DFT results

Task: estimate the DD-r2SCAN result for Al-site Hg (Hg_Al) in α-Al2O3 (net spin 2 μB at charge +1 and 1 μB at charge 0) (remark: such values missed their lab check).
Answer: spectral width of the emission at T = 0 K (e⁻ capture, initial q = +1) 0.64 eV and 0 K emission peak width (FWHM) for capture of a VBM hole by the 0 charge state 0.59 eV

Task: estimate the PBEsol on HSE06 geometries result for Si-site Au (Au_Si) in 4H-CSi (4H polytype, charge 0, spin 3/2, on the hexagonal site of Si, about C3v symmetry, nucleus: Au with 4 C at 2.12 to 2.13 Å, part of the defect and with the most spin).
Answer: atomic spin population (Voronoi partitioning) 0.592 electrons

Q: What does DFT-HSE06 give for Lu on Hf's site in monoclinic HfO2 (space group P21/c) (charge 0, spin 1/2, about C1 symmetry, nucleus: Lu with 7 O at 2.14 to 2.33 Å, part of the defect, 2.25 Å from the atom with the most spin) (remark: a lower, rearranged state exists)?
A: The atomic spin population (Voronoi partitioning) is -0.002 electrons, the net s-electron spin within the atom's projector augmented-wave sphere is -0.001 electrons, the spin-up minus spin-down p occupation in the atom's PAW sphere is -0.001 electrons, the integrated d spin density inside the atomic PAW sphere is -0.006 electrons and the f-orbital spin population in the atom's PAW sphere is 0.004 electrons.

Task: estimate the r2SCAN molecular dynamics result for the recoil ejection of TiCl2 from the surface of TiN(100) after 2.8 per nm² N-to-3 Cl replacements on the bare surface (kick along the outward normal to the group TiCl2 as a whole with ligands that it shared with its neighbours, which has 3 Ti-N and 5 Cl-Ti bonds to the surface and whose Ti lies 2.69 Å below the highest atom, 0.71 nm² cell at 0 K, one trajectory after a recoil of 11.29 eV).
Answer: change in potential energy ΔU at t = 13.69 fs 1.85 eV, change in potential energy ΔU at t = 27.9 fs 3.96 eV, change in potential energy ΔU at t = 43.75 fs 5.05 eV, change in potential energy ΔU at t = 60.03 fs 5.77 eV, change in potential energy ΔU at t = 84.21 fs 6.27 eV and change in potential energy ΔU at t = 108.21 fs 6.52 eV

Task: estimate the rev-vdW-DF2 result for Al-terminated γ-TiAl(110) with subsurface interstitial C (indices of the four-atom cell, 1.5 C atoms/nm², most stable site up to 2.15 Å deep).
Answer: lowest of the three C normal-mode frequencies in a rigid host 588 cm⁻¹, middle of the three vibrational frequencies of C (host atoms fixed) 595 cm⁻¹ and vibrational wavenumber of C in the frozen host (highest of its three modes) 626 cm⁻¹

Task: estimate the r2SCAN ΔSCF on r2SCAN+rVV10 geometries result for a C atom (in C5H5; bonded to H and 2 C, and to Pt of the surface; one of 3 alike) of the adsorbed product of the step RuCp2 → Ru(C5H5)* + C5H5* on (2×2) phase of fcc-site O on Pt(111) at 1/4 ML coverage (coverage 0.94 per nm²) (remark: not checked against measurements; the program warned about the relaxation's electronic state; the product may have lower forms).
Answer: C 1s core-level shift relative to C bonded to H, 2 C and Ru in gas-phase RuCp2 (adsorbate-free surface's work function added) -0.51 eV, initial-state part of the C 1s shift (relative to C bonded to H, 2 C and Ru in gaseous RuCp2, after adding the adsorbate-free surface's work function) 2.06 eV and final-state (screening) part of the C 1s shift (relative to C bonded to H, 2 C and Ru in gaseous RuCp2, after adding the adsorbate-free surface's work function) -2.57 eV

Task: estimate the r2SCAN ΔSCF on r2SCAN+rVV10 geometries result for a C atom (bonded to 2 H, C and Si) of intact adsorbed (3-aminopropyl)triethoxysilane on Ru(0001) slab with H adatoms in threefold fcc sites at full monolayer coverage (coverage 0.63 per nm²) (remark: not checked against measurements; at best metastable, as a reacted form is lower).
Answer: initial-state part of the C 1s shift (relative to C bonded to 2 H, C and Si in gaseous APTES, after adding the adsorbate-free surface's work function) 1.29 eV

Q: What does r2SCAN+rVV10//rev-vdW-DF2 give for Ru(CO)5 on the Al/Ru-terminated (110) surface of RuAl (remark: the same calculation in rev-vdW-DF2 missed its lab check on binding energies; a pose with a barely broken bond is lower; some starts fell apart, so it may be short-lived; the slab's lower magnetic state isn't used)?
A: The G_ads (harmonic), 10 Pa, 200 °C is -3.40 eV, the G_ads (harmonic), 10 Pa, 300 °C is -3.09 eV and the G_ads (harmonic), 10 Pa, 400 °C is -2.79 eV.

Task: estimate the PBEsol on HSE06 geometries result for a substitutional Os atom (Os_C) in cubic diamond (C) (charge -1, spin 1/2, about C3v symmetry).
Answer: net spin magnetization summed over all C sites 0.80 electrons and net spin magnetization summed over all Os sites 0.20 electrons

Task: estimate the RPBE on r2SCAN geometries result for the recoil ejection of HF from the surface of α-cristobalite SiO2(101) with 4.9 single silanols per nm² after addition of 3.7 HF per nm² (kick along the outward normal to the group HF as a whole, which has no covalent bonds to the surface and whose F lies 0.45 Å below the highest atom, 1.63 nm² cell at 0 K) (remark: not checked against measurements).
Answer: single-point removal energy of neutral HF with no geometry optimization 0.94 eV

Q: What does BEEF-vdW on rev-vdW-DF2 geometries give for an ordered monolayer of the phosphonic acid C6H7O3P (R-PO(OH)2 → RPO3H* + H*, R = phenyl, H* on a surface anion) on bare GaN(10-10) (remark: not checked against measurements; a small difference, which magnifies errors; at one density or more, protons moved, so the layer isn't quite the equation's product)?
A: The reaction energy per additional molecule as coverage goes from 2.43 to 3.04 nm⁻² (negative if favourable) is -5.5 eV and the reaction energy per additional molecule as coverage goes from 3.04 to 4.06 nm⁻² (negative if favourable) is -1.4 eV.

Task: estimate the RPBE//r2SCAN+rVV10 result for Co(0001) slab, initially bare, with H surface coverage of 14.3 atoms per square nanometre (0.63 nm² cell) (remark: r2SCAN+rVV10 missed its lab check on level shifts).
Answer: Φ 4.82 eV and Φ(modified) − Φ(unmodified) -0.01 eV